First-principles data

SnGeSi14 in P-42m, Ga substituting for Si (site 5 of 5), 1 in 28 by PET-OMat-S (machine-learned potential) → substitution energy 0.32 eV
cubic Be4 Se1 Te3 in P-43m, Bi_Te defect, on 1 of 12 sublattice sites by r2SCAN → substitution energy 2.59 eV